Computed values

unsupported (110) nanosheet comprising 8 cationic layers of orthorhombic Pca21-ZrO2, polarization along c, fluorine substituted for oxygen 2:1 on both surfaces, 3 O replaced per surface per 37 Å² cell / r²SCAN+rVV10 (remark: not checked against measurements; it may have no barrier to the lower form; only metastable) / ⟨d_M–O⟩ for μ_3-O at the lower-E_vac surface 2.04 angstrom / average Bader charge Q_B of oxygen with 3 neighbouring cations at the face where the vacuum level is lower -1.30 e